ordered ZnS<sub>0.5</sub>Se<sub>0.25</sub>Te<sub>0.25</sub> in No. 25 | TPSS (remark: doubtful) | hole mass (harmonic mean over directions): 0.303 m_e
ZnGeO2 in C2/m | rev-vdW-DF2 | hole mass (harmonic mean over directions): 0.878 m_e
ordered In<sub>0.5</sub>Ga<sub>0.5</sub>S<sub>0.5</sub>Se<sub>0.5</sub> in No. 160, +3% uniaxial strain along [11-20] | PBE+D3(BJ) | hole mass (harmonic mean over directions): 0.201 m_e | energy relative to the unstrained cell: 4.686 meV/atom | uniaxial stress, positive in tension: 1.992 GPa
ilmenite-type zinc metatitanate | PBE | hole mass (harmonic mean over directions): 1.469 m_e
A-type scandium oxide | PBE | hole mass (harmonic mean over directions): 0.836 m_e
ordered Ge<sub>0.5</sub>Si<sub>0.5</sub>O<sub>2</sub> in No. 4, +3% biaxial strain in the (001) plane, other dimensions held | LDA (remark: doubtful) | hole mass (harmonic mean over directions): 2.671 m_e | energy relative to the unstrained cell: 2.337 meV/atom
germanium difluoride (GeF<sub>2</sub>) in No. 62, +1.5% biaxial strain in the (001) plane, other dimensions held | PBE+D3(BJ) (remark: doubtful) | hole mass (harmonic mean over directions): 5.874 m_e
K<sub>3</sub>SI in No. 146 | WC | hole mass (harmonic mean over directions): 1.697 m_e
TiBa<sub>3</sub>O<sub>5</sub> in No. 140 | vdW-DF2 (remark: doubtful) | hole mass (harmonic mean over directions): 1.400 m_e
WCrO6 in Cmm2, +3.6% shear strain between [010] and [001] | PBEsol (remark: doubtful) | hole mass (harmonic mean over directions): 1.787 m_e
Ga<sub>4</sub>ScYN<sub>6</sub> in No. 8, +1.6% biaxial strain in the (100) plane, other dimensions held | PBEsol | hole mass (harmonic mean over directions): 1.403 m_e | energy relative to the unstrained cell: 6.753 meV/atom | mean in-plane stress, positive in tension: 5.337 GPa
ordered As<sub>2</sub>Se<sub>1.5</sub>S<sub>1.5</sub>, freestanding sheet, +1% uniaxial strain along a shortest lattice vector | PBEsol | hole mass (harmonic mean over directions): 0.544 m_e | energy relative to the unstrained cell: 0.094 meV/atom | uniaxial stress, positive in tension: 0.091 N/m
ordered ZnS<sub>0.5</sub>Se<sub>0.5</sub> in No. 156 | WC | hole mass (harmonic mean over directions): 0.332 m_e
A-type Y2O3 in P-3m1 | revPBE | hole mass (harmonic mean over directions): 0.916 m_e
CaSr<sub>2</sub>O<sub>3</sub> in No. 164 | PBE | hole mass (harmonic mean over directions): 0.846 m_e | shear modulus (Hill average): 59.11 GPa | Young's modulus (Hill average): 145.5 GPa | elastic constant C11: 166.3 GPa | elastic constant C12: 52.19 GPa
calcium orthostannate (Ca<sub>2</sub>SnO<sub>4</sub>) in No. 55 | PBE (remark: doubtful) | hole mass (harmonic mean over directions): 2.017 m_e
rutile tin dioxide | PBE | hole mass (harmonic mean over directions): 1.464 m_e
HgCu<sub>2</sub>Cl<sub>4</sub> in No. 121 | r2SCAN (remark: doubtful: the gap is so narrow that the bands may be inverted) | hole mass (harmonic mean over directions): 0.699 m_e
Ge3Si3N8 in P-6 | PBEsol (remark: doubtful) | hole mass (harmonic mean over directions): 4.553 m_e
CuScSiO4 in I212121, at 3 GPa | rSCAN | hole mass (harmonic mean over directions): 3.363 m_e
lead selenide (PbSe), freestanding sheet, -1.2% biaxial strain in its plane | r2SCAN | hole mass (harmonic mean over directions): 0.137 m_e | energy relative to the unstrained cell: 3.686 meV/atom | mean in-plane stress, positive in tension: -1.021 N/m
Al<sub>2</sub>InN<sub>3</sub> in No. 9 | PBE | hole mass (harmonic mean over directions): 0.727 m_e
ordered SnS<sub>0.5</sub>Se<sub>1.5</sub>, freestanding sheet | r2SCAN (remark: doubtful) | hole mass (harmonic mean over directions): 0.435 m_e
TiAlSnLaO<sub>6</sub> in No. 216 | PBEsol (remark: doubtful) | hole mass (harmonic mean over directions): 0.833 m_e
GaSc<sub>6</sub>N<sub>7</sub> in No. 71 | PBE (remark: doubtful: the gap is so narrow that the bands may be inverted) | hole mass (harmonic mean over directions): 0.380 m_e
AlFeBi₂O₆ in R3̄, #148, (0001) biaxial strain, ε_∥ = +2%, ε_⊥ = 0 | PBE (remark: doubtful) | hole mass (harmonic mean over directions): 2.068 m_e
indium disilicate (In<sub>2</sub>Si<sub>2</sub>O<sub>7</sub>) in No. 12, on the lattice of Y2Si2O7 | r2SCAN (remark: doubtful) | hole mass (harmonic mean over directions): 4.319 m_e
BAlN2 in P-4m2, -1.5% biaxial strain in the (001) plane, other dimensions held | LDA (remark: doubtful) | hole mass (harmonic mean over directions): 0.758 m_e
Zn<sub>3</sub>AgSbO<sub>6</sub> in No. 167 | PBE | hole mass (harmonic mean over directions): 2.067 m_e
ordered SnPtS<sub>3.5</sub>Se<sub>0.5</sub> in No. 8, -3% uniaxial strain along [100] | r²SCAN+rVV10 | hole mass (harmonic mean over directions): 0.837 m_e
Li6BiAs in P4/mmm | r2SCAN | hole mass (harmonic mean over directions): 0.292 m_e | shear modulus (Hill average): 28.63 GPa | Young's modulus (Hill average): 67.34 GPa | elastic constant C11: 89.82 GPa | elastic constant C12: -11.87 GPa
PbSrSn2O6 in Fm-3m | PBEsol (remark: doubtful) | hole mass (harmonic mean over directions): 1.153 m_e